{"formula": "BaNi2TiO6", "sg": "I4/mcm", "xc": "r2SCAN+U", "remark": "the magnetic order is undecided", "magnetic moment per atom [μB per atom]": 0.20}
{"formula": "As4 Ba1 Co2 Nb2", "sg": "No. 53", "xc": "r2SCAN", "remark": "the magnetic order is undecided", "magnetic moment per atom [μB per atom]": 0.00}